Simulation summary

Calculations on Li1 S2 Sb1 (I4₁/amd) with DFT-PBEsol yield an average volume per atom of 19.7 A^3/atom.
With derived from perturbation theory for the dielectric response (r²SCAN), we obtain for Br4 Cl1 La1 O4 (P1) an in-plane optical anisotropy Δn of 0.346.
With DFT-r2SCAN, we obtain for Au1 O4 Pd1 Rb3 (Cmcm) a total magnetic moment per atom of 0.00 μB per atom.
With DFT-r2SCAN, we obtain for ThSi2-type barium digermanide an α_sol (flat surface) of 50 %, a plasmonic quality factor −ε_1/ε_2 at 300 nm of 0.20, an optical reflectivity at a wavelength of 300 nm of 46 %, a luminous transmittance in daylight (10 nm film) of 45 %, a polarised reflectance contrast ΔR at 300 nm of 9 points and a median-to-maximum ratio of the plasma frequencies along the three principal axes of 1.
Calculations on red lead (Pb₃O₄) with DFT-r2SCAN yield an average electron effective mass of 0.42 m_0.
With DFT-r2SCAN, we obtain for Cl1 I1 O2 Sb2 (C2/m) a decomposition energy (negative if stable) of 29 meV/atom.
Calculations on Be1 Co1 Li2 P2 (P4̄m2) with DFT-r2SCAN yield a total magnetic moment per atom of 0.00 μB per atom.
Calculations on Ca3TlH4 (P4/mmm) with DFT-r2SCAN yield a maximum local magnetic moment of 0.20 μ_B, a saturation magnetization of 0.06 T, an abs(P(E_F)) of 53 % and an energy gain of the FM state over the most stable alternative spin configuration of 1 meV per magnetic atom.
Calculations on Al2 Mg1 Se4 (R3̄m) with r²SCAN+rVV10 yield an average volume per atom of 23.9 A^3/atom.
With DFT-HSE06, we obtain for Ge2 O5 Sn1 (P1̄) a computed E_g^dir of 3.43 eV.
Calculations on Hf1 S1 Se1 (P3m1) with DFT-r2SCAN yield an ion-clamped dielectric constant of 8.63. Measurements on Hf1 S1 Se1 (CdI2 type, P-3m1) find an electronic permittivity of 9.8 (in the basal plane, 298 K, infrared reflectance).
Calculations on CsCl-type rhodium aluminide with DFT-r2SCAN yield a ρ(300 K) for 8 nm × 8 nm wire from r2SCAN of 35.8 μΩ cm.